Calculated properties

Ir14PtAl3 (Pm, monoclinic), near configuration by SG4 (remark: doubtful: it includes the strain energy of another functional's geometry) -> interaction energy of the pair (negative for attraction) 0.164 eV
TaTi3Mo2Pt2 (I4mm) by PET-OMAD-S (machine-learned potential) -> shear modulus (Hill average) 63.64 GPa, Young's modulus (Hill average) 172.0 GPa, highest zone-centre vibration of the computed cell 297.4 cm⁻¹, energy of mixing from Ti2MoPt and Ta2MoPt in the P4/mmm structure -8.925 meV/atom, Poisson's ratio (Hill average) 0.351, longitudinal speed of sound in a polycrystal 4.793 km/s